Calculated properties

crystal; symmetry; system; method; remark; result
reaction Al(N(CH3)2)3I* → Al(N(CH3)2)3* + I* on Al/Cu-terminated θ-CuAl2(101); -; -; RPBE//rev-vdW-DF2; -; activation barrier from the adsorbed reactant 0.39 eV
alpha-quartz SiO2; P3221; Hf on Si's site next to interstitial Cu, charge +2, spin 1/2, about C1 symmetry; PBEsol on HSE06 geometries; -; "net spin on all the Cu atoms 0.60 electrons; net spin on all the Hf atoms 0.00 electrons; net spin on all the O atoms 0.40 electrons; net spin on all the Si atoms 0.00 electrons"
θ-Al₂O₃; -; (Hᵢ + Ga(Al)) complex, charge -1, C1 symmetry, local vibrational mode: the 2nd highest of 3; r²SCAN; -; "harmonic wavenumber 1814 cm-1; harmonic wavenumber (D in place of the defect's H) 1302 cm-1"
2H-MoSe₂; -; Crᵢ; r2SCAN+rVV10; -; "Bader charge of the Cr atom (defect charge +2) 1.18 e; Bader charge of the Cr atom (defect charge +1) 1.01 e"
aniline adsorbed on AlN(10-10), with one NH2 on each top Al and one H on each top N; -; adsorbed as the whole molecule, 1.08 per square nanometre; r2SCAN+rVV10; -; "net Bader charge on the adsorbate -0.03 e; vacuum level shift on adsorption 0.26 eV"
CH₂CHCH₂-precovered Ru(0001) (2.9 CH₂CHCH₂ per nm²) with adsorbed O₂; -; slab area 1.02 × 10⁻¹⁴ cm² per cell; r2SCAN+rVV10//rev-vdW-DF2; "the same calculation in rev-vdW-DF2 missed its lab check on clean surfaces; an adsorbed state may be short-lived"; adsorption energy (negative if bound) -2.35 eV
Al-substituted Ge dangling-bond site (two Ge and one O back-bonds) near the GeO₂/Ge(001) interface; -; located in Ge, interface 1 at a distance of 0.8 Å; HSE; "one site in one model; the defect moves or rebonds away from this site"; "net spin moment (charge state -2) 0.00 μB; length of the Al atom's shortest bond, to O (charge state -2) 1.713 Å; intrinsic atomic orbital (IAO) charge of the Al atom (charge state -2) 0.90 e"
amorphous gallium zinc oxide with an atomic Ga:Zn ratio of 1:5; -; "Zn atom (bonded to 4 O; 3.49 Å from the defect) at an O vacancy (charge +2; the missing O was bonded to 1 Ga and 2 Zn; nearest metals Zn at 1.8 Å, Zn at 1.8 Å, Ga at 2.9 Å, Zn at 3.1 Å and Zn at 3.5 Å)"; r²SCAN; "such values missed their lab check; a learned potential made the glass"; "quadrupole coupling C_Q of ⁶⁷Zn 21.8 MHz; field-gradient asymmetry η 0.74"
a C dangling bond (backed by three Si, a C adatom over a second-layer C) near the interface of SiO2 on the polar faces of 4H-SiC; -; 0.5 Å into the amorphous SiO2 from interface 1, the Si face, (0001), of 4H-SiC against SiO2, total charge 0, reaction: among the atoms of C• + H2O, a step that breaks Si-C and O-H and forms C-H; LC-ωPBE; "one path at one site in one model; the start is hardly a minimum; not checked against measurements"; energy of the initial state relative to the neutral dangling bond alone and H2O in the gas 0.10 eV
aqueous [Ti(NH3)(H2O)6]⁴⁺; -; capped trigonal prismatic, singlet; ωB97M-V/SMD//B3LYP-D4 with no outer waters; -; "intrinsic atomic orbital charge on Ti 1.68 e; intrinsic atomic orbital charge on the ammonia ligand 0.41 e; mean intrinsic atomic orbital charge per water ligand 0.32 e; intrinsic atomic orbital charge on the most positive H 0.474 e"
amorphous In-Ga-Zn-O (In:Ga:Zn = 2:1:3); -; "Zn atom (bonded to 5 O; to 4 O without the defect; 2.49 Å from the defect) at interstitial H (charge -1; as a hydroxyl; nearest metals Zn at 2.5 Å, Zn at 2.5 Å, In at 2.7 Å, Ga at 2.7 Å and Zn at 3.2 Å)"; r²SCAN; "such values missed their lab check; a learned potential made the glass; it may ionize in a larger cell; metals trap two of the electrons, and in HSE06 such forms are almost never as stable as charge +1; the sign means little, as η is near 1"; "quadrupole coupling C_Q of ⁶⁷Zn 15.0 MHz; field-gradient asymmetry η 0.91"
zinc-blende SiGe; F-43m; vacancy of Ge next to a vacancy of Ge, an ordered alloy, net spin 1 μB at charge -1 and 0 μB at charge -2; r²SCAN; "the same atoms are lower as another defect; this method missed its lab check"; "transition level above valence band (-1/-2) 0.47 eV; transition level below conduction band (-1/-2) 0.31 eV"
trigonal Ta₂N; P-31m; vacancy-assisted beryllium migration, substituting for Ta, as a complex with a vacant Ta site; PBEsol on r2SCAN geometries; the same calculation in r2SCAN missed its lab check; activation energy of diffusion at a fixed vacancy concentration 2.93 eV
amorphous gallium zinc oxide with an atomic Ga:Zn ratio of 5:1; -; "O atom (bonded to 2 Ga and 1 Zn; 3.01 Å from the defect) at an O vacancy (charge +2; the missing O was bonded to 2 Ga and 1 Zn; nearest metals Ga at 1.8 Å, Zn at 2.4 Å, Ga at 2.5 Å, Ga at 3.2 Å and Ga at 3.5 Å)"; r²SCAN; "such values missed their lab check; a learned potential made the glass"; "quadrupole coupling C_Q of ¹⁷O -5.72 MHz; field-gradient asymmetry η 0.83"
F out-diffusion at Al-terminated NiAl(100); -; 1.5 F/nm², most stable site at 2.15–4.3 Å depth → most stable site at depth ≤ 2.15 Å; r2SCAN+rVV10 + harmonic transition-state theory on rescaled rev-vdW-DF2 geometries and vibrations; not checked against measurements; "log10 of the rate constant in s⁻¹ (200 °C) 11.3; log10 of the rate constant in s⁻¹ (300 °C) 11.6; log10 of the rate constant in s⁻¹ (400 °C) 11.8"
amorphous In-Ga-Zn-O (In:Ga:Zn = 10:1:1); -; O atom (bonded to 4 In at 2.11 to 2.18 Å), quenched, defect-free, sample ID 6; LAK on r2SCAN geometries; "such values missed their lab check; a learned potential made the glass"; quadrupole coupling C_Q of ¹⁷O 1.95 MHz